First-principles data

## cubic AsB (#216), Ta substitutional on B
HSE06 results
shortest Ta–B bond length, q = -1: 2.12 angstrom
off-centre displacement of the Ta atom at charge -1: 2.03 angstrom
shortest Ta–B bond length, q = -2: 2.13 angstrom
off-centre displacement of the Ta atom at charge -2: 2.09 angstrom